DFT results

Calculations on Zn5 cluster adsorbed on clean TaC(100) (most stable configuration found, no reaction with the surface) with r²SCAN+rVV10 (remark: this method missed its lab check; a larger cell may hold a lower, longer shape) yield a binding energy per atom relative to isolated adatoms (positive = bound) of 0.60 eV, a binding energy of one atom to the rest of the adsorbed cluster, relative to an isolated adatom (positive if bound) of 0.65 eV, a ΔE per atom relative to bulk metal of 0.38 eV, a cohesive energy per atom of the adsorbed cluster, including its bonding to the surface, vs. free atoms (positive = bound) of 1.31 eV and an energy cost of dividing into two surface-bound clusters with 3 and 2 atoms of 0.91 eV.
With rev-vdW-DF2, we obtain for Re4 cluster adsorbed on clean GaN(10-10) (most stable configuration found, no reaction with the surface) (remark: the same calculation in r2SCAN+rVV10 missed its lab check; rests on an intact structure that is metastable against reacting with the surface) a binding energy per atom relative to isolated adatoms (positive = bound) of 1.61 eV, a binding energy of one atom to the rest of the adsorbed cluster, relative to an isolated adatom (positive if bound) of 2.63 eV and an energy cost of dividing into two surface-bound clusters with 2 and 2 atoms of 2.08 eV.
With HSE06+D3(BJ)//r²SCAN+rVV10, we obtain for the Al_4 cluster on α-cristobalite SiO₂(101) (2.4 OSiMe3/nm², 2.4 OH/nm²) (most stable configuration found, no reaction with the surface) (remark: the same calculation in r2SCAN+rVV10 missed its lab check; may include a change of the surface itself; an atom lies within the surface; includes the cost of raising sunken adatoms to the surface; rests on an intact structure that is metastable against reacting with the surface) a binding energy per atom relative to isolated adatoms (positive = bound) of 0.87 eV.
Calculations on a cluster of 2 platinum atoms on hydroxylated monoclinic HfO₂(-111) with 2.3 terminal OH per nm² and 2.3 bridging OH per nm² (most stable configuration found, no reaction with the surface) with DFT (PBEsol) (remark: the same calculation in r2SCAN+rVV10 missed its lab check; rests on an intact structure that is metastable against reacting with the surface) yield a binding energy per atom relative to isolated adatoms (positive = bound) of -0.47 eV, a binding energy of one atom to the rest of the adsorbed cluster, relative to an isolated adatom (positive if bound) of -0.95 eV and a ΔE per atom relative to bulk metal of 2.73 eV.
Calculations on Pt_6/θ-TaN(0001):NH (1 ML, on the next N sites) (most stable configuration found, no reaction with the surface) with RPBE (remark: the same calculation in r2SCAN+rVV10 missed its lab check; a lower flat form between the capping groups may have been missed; another search's cluster is lower in this method; a larger cell may hold a lower, longer shape; rests on an intact structure that is metastable against reacting with the surface; an idealized termination) yield a binding energy per atom relative to isolated adatoms (positive = bound) of 1.88 eV, a binding energy of one atom to the rest of the adsorbed cluster, relative to an isolated adatom (positive if bound) of 2.34 eV, a ΔE per atom relative to bulk metal of 1.79 eV, a cohesive energy per atom of the adsorbed cluster, including its bonding to the surface, vs. free atoms (positive = bound) of 3.04 eV, an energy cost of dividing into two surface-bound clusters with 4 and 2 atoms of 3.27 eV and an energy cost of dividing into two surface-bound clusters with 3 and 3 atoms of 2.26 eV.
With HSE06+D3(BJ)//r²SCAN+rVV10, we obtain for a 2-atom Fe cluster on a free monolayer of MoS2, with one top S in 16 missing (lowest form found, unreacted with the surface) (remark: the same calculation in r2SCAN+rVV10 missed its lab check; each separated part has a vacancy of its own; its magnetic state differs between methods) a binding energy per atom relative to isolated adatoms (positive = bound) of -0.94 eV and a binding energy of one atom to the rest of the adsorbed cluster, relative to an isolated adatom (positive if bound) of -1.89 eV.
Calculations on Re_2 cluster adsorbed on Pt(111) (most stable configuration found, no reaction with the surface) with DFT (PBEsol) (remark: the same calculation in r2SCAN+rVV10 missed its lab check) yield a binding energy per atom relative to isolated adatoms (positive = bound) of 0.58 eV, a binding energy of one atom to the rest of the adsorbed cluster, relative to an isolated adatom (positive if bound) of 1.16 eV, a ΔE per atom relative to bulk metal of 2.42 eV and a cohesive energy per atom of the adsorbed cluster, including its bonding to the surface, vs. free atoms (positive = bound) of 6.37 eV.
Calculations on a supported Ag_5 cluster on 1L SnS₂ (1T polytype) (most stable configuration found, no reaction with the surface) with DFT (PBEsol) (remark: the same calculation in r2SCAN+rVV10 missed its lab check) yield a binding energy per atom relative to isolated adatoms (positive = bound) of 0.19 eV, a binding energy of one atom to the rest of the adsorbed cluster, relative to an isolated adatom (positive if bound) of 0.22 eV, a ΔE per atom relative to bulk metal of 0.96 eV, a cohesive energy per atom of the adsorbed cluster, including its bonding to the surface, vs. free atoms (positive = bound) of 2.13 eV and an energy cost of dividing into two surface-bound clusters with 3 and 2 atoms of 1.11 eV.
Calculations on 4-atom Re nanocluster on adsorbate-free beta-Mo₂N(001) (most stable configuration found, no reaction with the surface) with r²SCAN+rVV10 (remark: this method missed its lab check; rests on an intact structure that is metastable against reacting with the surface; the slab's magnetism may be an artefact; a cluster changed between flat and heaped in this method) yield a binding energy per atom relative to isolated adatoms (positive = bound) of 0.90 eV, a binding energy of one atom to the rest of the adsorbed cluster, relative to an isolated adatom (positive if bound) of 1.62 eV, a ΔE per atom relative to bulk metal of 1.94 eV, a cohesive energy per atom of the adsorbed cluster, including its bonding to the surface, vs. free atoms (positive = bound) of 6.02 eV and an energy cost of dividing into two surface-bound clusters with 2 and 2 atoms of 2.30 eV.
With r²SCAN+rVV10, we obtain for Ir_6/CH₃–Si(111) (one CH₃ on each top-layer Si atom) (most stable configuration found, no reaction with the surface) (remark: this method missed its lab check; may include a change of the surface itself; an atom lies within the surface; includes the cost of raising sunken adatoms to the surface; a larger cell may hold a lower, longer shape; rests on an intact structure that is metastable against reacting with the surface) a binding energy per atom relative to isolated adatoms (positive = bound) of -1.48 eV.
With DFT (PBEsol), we obtain for Ni_3 cluster on β-Si₃N₄(10-10) with 4.5 NH₂ and 4.5 NH groups per nm² (most stable configuration found, no reaction with the surface) (remark: the same calculation in r2SCAN+rVV10 missed its lab check; may include a change of the surface itself; an atom lies within the surface; the flat form isn't level) a binding energy per atom relative to isolated adatoms (positive = bound) of 0.73 eV, a ΔE per atom relative to bulk metal of 2.14 eV and a cohesive energy per atom of the adsorbed cluster, including its bonding to the surface, vs. free atoms (positive = bound) of 3.32 eV.
With HSE06+D3(BJ)//r²SCAN+rVV10, we obtain for a 4-atom Sn cluster on monolayer WS2 (lowest form found, unreacted with the surface) (remark: the same calculation in r2SCAN+rVV10 missed its lab check; the flat form isn't level) a binding energy per atom relative to isolated adatoms (positive = bound) of 1.45 eV, a cohesive energy per atom of the adsorbed cluster, including its bonding to the surface, vs. free atoms (positive = bound) of 2.65 eV and an energy cost of dividing into two surface-bound clusters with 2 and 2 atoms of 2.41 eV.
Calculations on a 2-atom Zn cluster on bare NiSi(010), in the setting Pnma, whose b is the shortest axis (lowest form found, including any reaction with the surface) with r²SCAN+rVV10 (remark: this method missed its lab check; it reacts with the surface, and a lower structure may well be missing; the thin slab distorts; the surface is metastable, as it has a lower form) yield a binding energy per atom relative to isolated adatoms (positive = bound) of -0.03 eV, a ΔE per atom relative to bulk metal of -0.36 eV and a cohesive energy per atom of the adsorbed cluster, including its bonding to the surface, vs. free atoms (positive = bound) of 2.04 eV.
With DFT (PBEsol), we obtain for Ta_6 cluster supported on a MoSe₂ monolayer (most stable configuration found, no reaction with the surface) (remark: the same calculation in r2SCAN+rVV10 missed its lab check; rests on an intact structure that is metastable against reacting with the surface) a binding energy per atom relative to isolated adatoms (positive = bound) of 3.43 eV, a ΔE per atom relative to bulk metal of 2.66 eV, a cohesive energy per atom of the adsorbed cluster, including its bonding to the surface, vs. free atoms (positive = bound) of 6.27 eV, an energy cost of dividing into two surface-bound clusters with 4 and 2 atoms of 6.53 eV and an energy cost of dividing into two surface-bound clusters with 3 and 3 atoms of 5.61 eV.
With r²SCAN+rVV10, we obtain for Ir_6/m-ZrO₂(-111) (clean surface) (most stable configuration found, no reaction with the surface) (remark: this method missed its lab check; rests on an intact structure that is metastable against reacting with the surface; the program warned about an electronic state) a binding energy per atom relative to isolated adatoms (positive = bound) of 2.02 eV, a binding energy of one atom to the rest of the adsorbed cluster, relative to an isolated adatom (positive if bound) of 2.25 eV, an energy cost of dividing into two surface-bound clusters with 4 and 2 atoms of 2.65 eV and an energy cost of dividing into two surface-bound clusters with 3 and 3 atoms of 2.57 eV.
With DFT (PBEsol), we obtain for a 6-atom Mg cluster on Ta(110) (lowest form found, unreacted with the surface) (remark: the same calculation in r2SCAN+rVV10 missed its lab check; a larger cell may hold a lower, longer shape) a binding energy per atom relative to isolated adatoms (positive = bound) of 0.01 eV, a binding energy of one atom to the rest of the adsorbed cluster, relative to an isolated adatom (positive if bound) of 0.03 eV, a ΔE per atom relative to bulk metal of -0.45 eV, a cohesive energy per atom of the adsorbed cluster, including its bonding to the surface, vs. free atoms (positive = bound) of 2.16 eV, an energy cost of dividing into two surface-bound clusters with 4 and 2 atoms of 0.13 eV and an energy cost of dividing into two surface-bound clusters with 3 and 3 atoms of 0.21 eV.
Calculations on In_4 on NH-terminated TiN(111), NH filling every site of the next N layer (most stable configuration found, no reaction with the surface) with RPBE (remark: the same calculation in r2SCAN+rVV10 missed its lab check; an idealized termination) yield a binding energy per atom relative to isolated adatoms (positive = bound) of -0.21 eV, a binding energy of one atom to the rest of the adsorbed cluster, relative to an isolated adatom (positive if bound) of -0.30 eV, a cohesive energy per atom of the adsorbed cluster, including its bonding to the surface, vs. free atoms (positive = bound) of 0.97 eV and an energy cost of dividing into two surface-bound clusters with 2 and 2 atoms of -0.30 eV.
With r²SCAN+rVV10, we obtain for the W_2 cluster on Mo(110) with a 1/2 ML (2×1) O overlayer in threefold hollows (energetically lowest form found, including reactive binding to the surface) (remark: this method missed its lab check; it reacts with the surface, and a lower structure may well be missing) a binding energy per atom relative to isolated adatoms (positive = bound) of 1.12 eV, a ΔE per atom relative to bulk metal of 1.43 eV and a cohesive energy per atom of the adsorbed cluster, including its bonding to the surface, vs. free atoms (positive = bound) of 6.93 eV.
With r²SCAN+rVV10, we obtain for a 2-atom Ti nanocluster on the clean (10-10) face of wurtzite-type ZnO (energetically lowest form found, including reactive binding to the surface) (remark: this method missed its lab check; may include a change of the surface itself; an atom lies within the surface; it reacts with the surface, and a lower structure may well be missing) a binding energy per atom relative to isolated adatoms (positive = bound) of 0.05 eV.
With r²SCAN+rVV10, we obtain for Mg4 cluster adsorbed on clean MgO(100) (most stable configuration found, no reaction with the surface) (remark: this method missed its lab check; a larger cell may hold a lower, longer shape) a binding energy per atom relative to isolated adatoms (positive = bound) of 0.26 eV, a binding energy of one atom to the rest of the adsorbed cluster, relative to an isolated adatom (positive if bound) of 0.59 eV, a ΔE per atom relative to bulk metal of 1.01 eV, a cohesive energy per atom of the adsorbed cluster, including its bonding to the surface, vs. free atoms (positive = bound) of 0.81 eV and an energy cost of dividing into two surface-bound clusters with 2 and 2 atoms of 0.92 eV.
Calculations on Ti_2 on clean rutile TiO₂(110) (most stable configuration found, no reaction with the surface) with HSE06+D3(BJ)//r²SCAN+rVV10 (remark: the same calculation in r2SCAN+rVV10 missed its lab check; the intact adatom is only metastable; rests on an intact structure that is metastable against reacting with the surface; the program warned about an electronic state; depends on the slab's thickness) yield a binding energy per atom relative to isolated adatoms (positive = bound) of -0.09 eV and a binding energy of one atom to the rest of the adsorbed cluster, relative to an isolated adatom (positive if bound) of -0.18 eV.
With rev-vdW-DF2, we obtain for a 2-atom Re cluster on bare GaAs(110) (lowest form found, unreacted with the surface) (remark: the same calculation in r2SCAN+rVV10 missed its lab check; may include a change of the surface itself; an atom lies within the surface; rests on an intact structure that is metastable against reacting with the surface; the flat form isn't level) a binding energy per atom relative to isolated adatoms (positive = bound) of 0.84 eV, a binding energy of one atom to the rest of the adsorbed cluster, relative to an isolated adatom (positive if bound) of 1.68 eV, a ΔE per atom relative to bulk metal of 3.24 eV and a cohesive energy per atom of the adsorbed cluster, including its bonding to the surface, vs. free atoms (positive = bound) of 4.84 eV.
With HSE06+D3(BJ)//r²SCAN+rVV10, we obtain for Ir_2/m-WO₃(001) (clean surface) (most stable configuration found, no reaction with the surface) (remark: the same calculation in r2SCAN+rVV10 missed its lab check; an atom lies within the surface) a binding energy per atom relative to isolated adatoms (positive = bound) of 0.35 eV, a binding energy of one atom to the rest of the adsorbed cluster, relative to an isolated adatom (positive if bound) of 0.70 eV and a cohesive energy per atom of the adsorbed cluster, including its bonding to the surface, vs. free atoms (positive = bound) of 3.35 eV.
With r²SCAN+rVV10, we obtain for the Sb_5 cluster on W(110) with a 1/2 ML (2×1) O overlayer in threefold hollows (most stable configuration found, no reaction with the surface) (remark: this method missed its lab check; the flat form isn't level) a binding energy per atom relative to isolated adatoms (positive = bound) of -0.30 eV, a cohesive energy per atom of the adsorbed cluster, including its bonding to the surface, vs. free atoms (positive = bound) of 3.13 eV and an energy cost of dividing into two surface-bound clusters with 3 and 2 atoms of -1.23 eV.
Calculations on a 5-atom Au cluster on monolayer MoTe2 (lowest form found, unreacted with the surface) with DFT (PBEsol) (remark: the same calculation in r2SCAN+rVV10 missed its lab check; the flat form isn't level) yield a binding energy per atom relative to isolated adatoms (positive = bound) of 0.97 eV, a binding energy of one atom to the rest of the adsorbed cluster, relative to an isolated adatom (positive if bound) of 1.15 eV, a ΔE per atom relative to bulk metal of 1.27 eV, a cohesive energy per atom of the adsorbed cluster, including its bonding to the surface, vs. free atoms (positive = bound) of 2.46 eV and an energy cost of dividing into two surface-bound clusters with 3 and 2 atoms of 1.50 eV.
With DFT (PBEsol), we obtain for a 2-atom W cluster on bare Ge(100), with buckled dimers (p(2×2)) (lowest form found, including any reaction with the surface) (remark: the same calculation in r2SCAN+rVV10 missed its lab check; may include a change of the surface itself; an atom lies within the surface; the lowest form lies wholly beneath the top layer; it reacts with the surface, and a lower structure may well be missing) a binding energy per atom relative to isolated adatoms (positive = bound) of -0.23 eV and a ΔE per atom relative to bulk metal of 1.72 eV.
With r²SCAN+rVV10, we obtain for Rh4 cluster adsorbed on clean RuAl(110) (most stable configuration found, no reaction with the surface) (remark: this method missed its lab check; a larger cell may hold a lower, longer shape; the program warned about an electronic state; the slab's magnetism may be an artefact) a binding energy per atom relative to isolated adatoms (positive = bound) of 0.23 eV and a binding energy of one atom to the rest of the adsorbed cluster, relative to an isolated adatom (positive if bound) of 0.15 eV.
With r²SCAN+rVV10, we obtain for Mn_2/4H-SiC(0001) with each topmost Si atom capped by one H (energetically lowest form found, including reactive binding to the surface) (remark: this method missed its lab check; it reacts with the surface, and a lower structure may well be missing) a binding energy per atom relative to isolated adatoms (positive = bound) of 0.22 eV and a cohesive energy per atom of the adsorbed cluster, including its bonding to the surface, vs. free atoms (positive = bound) of 1.12 eV.
Calculations on a 6-atom Re cluster on single-layer hexagonal BN (most stable configuration found, no reaction with the surface) with HSE06+D3(BJ)//r²SCAN+rVV10 (remark: the same calculation in r2SCAN+rVV10 missed its lab check) yield a binding energy per atom relative to isolated adatoms (positive = bound) of 3.35 eV, a cohesive energy per atom of the adsorbed cluster, including its bonding to the surface, vs. free atoms (positive = bound) of 3.70 eV and an energy cost of dividing into two surface-bound clusters with 4 and 2 atoms of 7.59 eV.
Calculations on a supported Sn_4 cluster on 1L HfS₂ (1T polytype) (most stable configuration found, no reaction with the surface) with rev-vdW-DF2 (remark: the same calculation in r2SCAN+rVV10 missed its lab check) yield a binding energy per atom relative to isolated adatoms (positive = bound) of 0.39 eV, a binding energy of one atom to the rest of the adsorbed cluster, relative to an isolated adatom (positive if bound) of 1.13 eV and an energy cost of dividing into two surface-bound clusters with 2 and 2 atoms of 1.94 eV.
With RPBE, we obtain for Rh5 cluster adsorbed on clean IrO₂(110) (most stable configuration found, no reaction with the surface) (remark: the same calculation in r2SCAN+rVV10 missed its lab check; the thin slab distorts) a binding energy per atom relative to isolated adatoms (positive = bound) of 0.86 eV, a ΔE per atom relative to bulk metal of 0.96 eV, a cohesive energy per atom of the adsorbed cluster, including its bonding to the surface, vs. free atoms (positive = bound) of 4.02 eV and an energy cost of dividing into two surface-bound clusters with 3 and 2 atoms of 1.83 eV.
With r²SCAN+rVV10, we obtain for Zn_6 cluster adsorbed on Ti(0001) (most stable configuration found, no reaction with the surface) (remark: this method missed its lab check; a larger cell may hold a lower, longer shape; the slab's magnetism may be an artefact) a binding energy per atom relative to isolated adatoms (positive = bound) of 0.24 eV, a binding energy of one atom to the rest of the adsorbed cluster, relative to an isolated adatom (positive if bound) of 0.40 eV, a ΔE per atom relative to bulk metal of -0.26 eV, a cohesive energy per atom of the adsorbed cluster, including its bonding to the surface, vs. free atoms (positive = bound) of 1.95 eV, an energy cost of dividing into two surface-bound clusters with 4 and 2 atoms of 0.60 eV and an energy cost of dividing into two surface-bound clusters with 3 and 3 atoms of 0.48 eV.